Calculated properties

Calculations on Sr2MnSbO6 (I4/m) with DFT-r2SCAN yield a thermal-conductivity-weighted median phonon mean free path at 300 K from r2SCAN BTE calculations of 18.3 nm and a 4-phonon to total scattering rate ratio for heat-carrying modes (phonon BTE, r2SCAN, 300 K) of 10.5 %. Calculations on Gd6NiTe2 (P-62m) with DFT-r2SCAN yield a thermal-conductivity-weighted median phonon mean free path at 300 K from r2SCAN BTE calculations of 15.2 nm, a 4-phonon to total scattering rate ratio for heat-carrying modes (phonon BTE, r2SCAN, 300 K) of 6.3 % and an increase in κ_L from natural abundance to isotopically pure at 300 K in r2SCAN of 1.5 %. With DFT-r2SCAN, we obtain for Tl2O3 (R-3c) a thermal-conductivity-weighted median phonon mean free path at 300 K from r2SCAN BTE calculations of 48.1 nm and a 4-phonon to total scattering rate ratio for heat-carrying modes (phonon BTE, r2SCAN, 300 K) of 6.6 %. Calculations on Ca2AlCrO5 (Ima2) with DFT-r2SCAN yield a thermal-conductivity-weighted median phonon mean free path at 300 K from r2SCAN BTE calculations of 24.7 nm and a 4-phonon to total scattering rate ratio for heat-carrying modes (phonon BTE, r2SCAN, 300 K) of 12.5 %. Calculations on tin disulfide (R-3m) with r2SCAN+rVV10 yield a thermal-conductivity-weighted median phonon mean free path at 300 K from r2SCAN BTE calculations of 46.7 nm, a directionally averaged lattice thermal conductivity κ_l at 300 K for a monoisotopic composition (Peierls–Boltzmann equation, r2SCAN) of 10.44 W/m·K, a 4-phonon to total scattering rate ratio for heat-carrying modes (phonon BTE, r2SCAN, 300 K) of 4.2 % and a Δκ_L/κ_L from natural to isotopically pure composition (r2SCAN+vdW, 300 K) of 2.2 %. Calculations on AgGe3Te4 (Pm) with DFT-r2SCAN yield a thermal-conductivity-weighted median phonon mean free path at 300 K from r2SCAN BTE calculations of 2.4 nm and a 4-phonon to total scattering rate ratio for heat-carrying modes (phonon BTE, r2SCAN, 300 K) of 19.9 %. With r2SCAN+rVV10, we obtain for Bi2MgTe4 (R-3m) a thermal-conductivity-weighted median phonon mean free path at 300 K from r2SCAN BTE calculations of 17.1 nm and a 4-phonon to total scattering rate ratio for heat-carrying modes (phonon BTE, r2SCAN, 300 K) of 9.2 %. Calculations on vanadium monosulfide (P6_3/mmc) with DFT-r2SCAN yield a thermal-conductivity-weighted median phonon mean free path at 300 K from r2SCAN BTE calculations of 46.7 nm, a 4-phonon to total scattering rate ratio for heat-carrying modes (phonon BTE, r2SCAN, 300 K) of 5.5 % and an increase in κ_L from natural abundance to isotopically pure at 300 K in r2SCAN of 0.47 %. Calculations on SrMgCoN2 (C2/m) with DFT-r2SCAN yield a thermal-conductivity-weighted median phonon mean free path at 300 K from r2SCAN BTE calculations of 51.8 nm and a 4-phonon to total scattering rate ratio for heat-carrying modes (phonon BTE, r2SCAN, 300 K) of 5.3 %. Calculations on MgZr4O9 (C2/m) with DFT-r2SCAN yield a thermal-conductivity-weighted median phonon mean free path at 300 K from r2SCAN BTE calculations of 23.2 nm, a directionally averaged lattice thermal conductivity κ_l at 300 K for a monoisotopic composition (Peierls–Boltzmann equation, r2SCAN) of 6.55 W/m·K and a 4-phonon to total scattering rate ratio for heat-carrying modes (phonon BTE, r2SCAN, 300 K) of 4.8 %. Calculations on olivine-type Mn2SiS4 (Pnma) with DFT-r2SCAN yield a thermal-conductivity-weighted median phonon mean free path at 300 K from r2SCAN BTE calculations of 35.0 nm and a 4-phonon to total scattering rate ratio for heat-carrying modes (phonon BTE, r2SCAN, 300 K) of 7.8 %. With DFT-r2SCAN, we obtain for Ni3In7 (Im-3m) a thermal-conductivity-weighted median phonon mean free path at 300 K from r2SCAN BTE calculations of 31.1 nm and a 4-phonon to total scattering rate ratio for heat-carrying modes (phonon BTE, r2SCAN, 300 K) of 9.5 %. With DFT-r2SCAN, we obtain for Mo3Zn3N (Fd-3m) a thermal-conductivity-weighted median phonon mean free path at 300 K from r2SCAN BTE calculations of 46.6 nm and a 4-phonon to total scattering rate ratio for heat-carrying modes (phonon BTE, r2SCAN, 300 K) of 5.0 %. With DFT-r2SCAN, we obtain for Li2Mn3O7 (P-1) a thermal-conductivity-weighted median phonon mean free path at 300 K from r2SCAN BTE calculations of 68.4 nm and a 4-phonon to total scattering rate ratio for heat-carrying modes (phonon BTE, r2SCAN, 300 K) of 5.1 %. Calculations on Hf2InN (P6_3/mmc) with DFT-r2SCAN yield a thermal-conductivity-weighted median phonon mean free path at 300 K from r2SCAN BTE calculations of 40.3 nm and a 4-phonon to total scattering rate ratio for heat-carrying modes (phonon BTE, r2SCAN, 300 K) of 13.1 %. Calculations on Cu3GaS4 (I-42m) with DFT-r2SCAN yield a thermal-conductivity-weighted median phonon mean free path at 300 K from r2SCAN BTE calculations of 248.8 nm and a 4-phonon to total scattering rate ratio for heat-carrying modes (phonon BTE, r2SCAN, 300 K) of 19.3 %.